compound	space group	case	theory	remark	ω_max(Γ) [1/cm]
eta-Ti₃N₂	-	at a pressure of 5 GPa	MACE-MPA-0 (machine-learned potential)	without LO-TO splitting	553
Nb2CSb MAX phase	P63/mmc	-	DFT-PBEsol	without LO-TO splitting	618
NiPt2Cu	Pmmm	-	hybrid DFT (HSE06)	without LO-TO splitting	228
Ca2 Pd2 Zn1	Immm	-	PET-OMAD-S (machine-learned potential)	without LO-TO splitting	212
L12 Pt₃Ag	Pm-3m	-	optB86b-vdW	without LO-TO splitting	200
C4 Si1 Ti1 V2	P3m1	-	DFT (r2SCAN)	doubtful; without LO-TO splitting	719
O2 Se1 Y2	P-3m1	uniaxial [11-20] strain of -1%	DFT (r2SCAN)	without LO-TO splitting	465
Al1 Cu6 Mo1	P4/mmm	-	PET-OMat-S (machine-learned potential)	without LO-TO splitting	309